Formula  Space group  Case  Theory  Remark  Result
slab of Si0.5Ge0.5(100)-(2×1) with each dimer atom's dangling bond saturated by one Cl and a further 13.1 O atoms adsorbed per nm²  -  removal of one surface atom as GeO(g), 1.23 nm^2 surface supercell  r2SCAN+rVV10  not checked against measurements; a rebuilt layer, which a real surface needn't reach; an upper bound; one random arrangement of the alloy  lowest-energy removal cost among the sites examined, any ligands taken off the surface 4.56 eV
the reactant complex of the gas-phase abstraction Ru(cymene)(chd) + OH → Ru(cyclo[C(CH(CH3)2)CHCHC(CH2)CHCH])(chd) + H2O  -  doublet; chd: 1,3-cyclohexadiene, cymene: p-cymene  ωB97M-V//ωB97X-D3(BJ)  not checked against measurements  ΔH(298 K) relative to separated reactants -136.5 kJ/mol
β-Si3N4(0001) with mixed NH2 (6.0 per nm²) and NH (6.0 per nm²) termination  -  reaction N-Hf(C5H5)(NMe2)2* + NH3 + NH3 → N-Hf(C5H5)(NH2)(NMe2)* + HNMe2 + NH3 (co-reactant's ligand exchange; following N-H* + HfCp(NMe2)3 → N-Hf(C5H5)(NMe2)2* + HNMe2; the grafted Hf is bonded to one NH of the surface), periodic surface cell, 1.50 nm²  r2SCAN+rVV10  -  product-state bond length of the newly formed Hf–N bond 2.04 Å
amorphous In-Ga-Zn oxide (In:Ga:Zn = 2:3:1)  -  O atom (bonded to 2 In and 1 Ga at 1.77 to 2.09 Å), defect-free, quenched sample 2  LAK on r2SCAN geometries  such values missed their lab check; a learned potential made the glass  C_Q(¹⁷O) 3.83 MHz
wurtzite AlN with silicon substituted on 6.25% of cation sites and a compensating cation-vacancy concentration of 2.08% of cation sites  -  fully relaxed, one Al44Si3N48 SQS, lowest unconstrained polarization switching pathway found for 48 f.u.  DFT (PBEsol)  not checked against measurements  polarization switching barrier 67.7 meV per formula unit
O vacancy with added N near the amorphous Al2O3/amorphous InGaZnO4 interface  -  a-Al2O3 side of interface 2, d = 1.4 Å  HSE06 hybrid DFT  one site in one model; the glass itself may hold the carrier; this method missed its lab check  (0/-1) charge transition level above the a-InGaZnO4 VBM 2.17 eV
polar Pca2₁ phase of HfO2 with 3.12 cat.% Ca and compensating vacancies on 1.56% of O sites  -  (111)-oriented film at -3% biaxial strain, single Hf31CaO63 special quasirandom structure  DFT (PBEsol)  not checked against measurements  orientationally averaged static dielectric constant, clamped cell 21.4; film k value (static, out-of-plane, fixed strain) 23.8; mean electronic dielectric constant 5.09; static relative permittivity ε_r along the long axis a at constant strain 18.7; low-frequency dielectric constant along [010], clamped cell 22.3; static relative permittivity ε_r along the polar c-axis at constant strain 23.3
dissociation of adsorbed WO2F2 into WOF2* and O* on Si-terminated t-WSi2(112) (tetragonal)  -  -  harmonic transition-state theory on rev-vdW-DF2  this method missed its lab check on barriers  log10 k_fwd (s⁻¹) at 200 °C -0.3; log10 k_fwd (s⁻¹) at 300 °C 2.0; log10 k_fwd (s⁻¹) at 400 °C 3.5; log₁₀ of the surface reaction probability per collision from the gas phase at 300 °C 0.0
hexagonal TaN  P-6m2, No. 187  vacancy-mediated Ni diffusion, substitutional on the Ta site, paired with V_Ta  r2SCAN meta-GGA  this method missed its lab check; a lower path may be missing  activation energy of diffusion at a fixed vacancy concentration 2.33 eV
Re(0001) + 1.0 O nm⁻² (terrace)  -  etch step *ReO2 + *O → ReO3(g) (the Re is an adatom, and takes O from the terrace), 1.05 nm^2 surface supercell  r2SCAN+rVV10  the open-shell product is less sure  zero-point contribution to ΔE_rxn to the separated products -0.03 eV
SiCl3CH3(ads) → CH3(ads) + SiCl3(ads) on PtSi(011) with Si termination, axes b < a < c  -  -  r2SCAN+rVV10//rev-vdW-DF2  the same calculation in rev-vdW-DF2 missed its lab check  activation energy from the adsorbed reactant 1.60 eV; apparent activation energy relative to the gas-phase reactant 1.15 eV
cubic Cu  Fm-3m, No. 225  random distribution of interstitial carbon, 12.0 defects per 100 lattice sites  DFT (PBEsol)  -  rms displacement u_rms of atoms from their lattice sites 0.12 Å; largest principal strain against the perfect crystal at equal volume (in any cell, uncertain by up to 2 points) 0.4 %; average CN (interstitial–Cu) 6